DFT results

1. SiH2(NHtBu)2 adsorbed on α-cristobalite SiO2(101) with 4.9 F per nm², non-dissociative adsorption, θ = 0.61 nm⁻²: r²SCAN+rVV10 shortest nonbonded distance from adsorbate H to surface F 2.27 Å